Task: estimate the B3LYP-D4/C-PCM result for the third transition state in the aqueous cleavage of the Ge-O bond of Ge(OH)F2-OGe(OH)3 (a cluster model of GeO2) by F⁻ (3 further explicit waters, etchant at 1 mol/L, associative path; at this point: 3 H transfers).
Answer: distance between the central Ge and the leaving O 1.914 Å and magnitude of the unstable-mode frequency 578 cm^-1